DFT (PBE) predicts that Pt$_2$Si [P6$_3$/mmc, no. 194] (at 3 gigapascals) has a density of states N(E) averaged over approximately E$_F$ ± 0.2 eV of 0.403 states/eV per atom.